Simulation summary

According to r2SCAN+rVV10, non-crystalline germanium-tellurium-sulfur (32 at.% Ge, 35 at.% Te and 33 at.% S) (remark: a learned potential made the glass; its conductivities tend to be high) has a Cahill-Pohl minimum thermal conductivity at 300 K of 0.30 W/(m K), a Cahill-Pohl minimum thermal conductivity at high temperature of 0.30 W/(m K), a longitudinal speed of sound of 2.48 km/s and a transverse speed of sound of 1.40 km/s. At the DFT (r2SCAN) level, amorphous nickel-copper-aluminum-phosphorus (41 at.% Ni, 24 at.% Cu, 23 at.% Al and 12 at.% P) (remark: a learned potential made the glass; this method failed its lab check) shows a total thermal conductivity (600 K) of 10.6 W/(m K). At the a learned potential level, non-crystalline Si28.1Al9.4O46.9N15.6 shows a density of 2.589 g/cm³, a number density of 77.520 atoms/nm³ and a mean coordination of the cations of 4.031. According to r2SCAN+rVV10, amorphous Si52Y21Mg17Al10 oxynitride with 20% N (remark: a learned potential made the glass) has a harmonic heat capacity (500 K) of 0.812 J/(g K) and a harmonic heat capacity (600 K) of 0.856 J/(g K).